Calculated properties

In7N2P3As2 (space group Cm), -1.5% biaxial strain in the (010) plane by GGA-PBEsol → calculated band gap 0.00 eV
ferroelectric lithium tantalate by GGA-PBE → calculated band gap 3.83 eV; vs observed: band gap = 4.7 eV